When the ligand transfer F* + BBr3 → Br* + BFBr2, which hands Br to a top Al atom (originally bonded to 2 O and 2 F) on fluorinated α-Al2O3(0001) with 10.2 F/nm² (1.37 nm² cell) is calculated with HSE06-D3(BJ)//r2SCAN+rVV10 (remark: r2SCAN+rVV10 missed its lab check on barriers; no saddle was found; the starting site has a lower form), the overall barrier height with desorption, max(E_j − E_i) for state j after state i is 0.44 eV.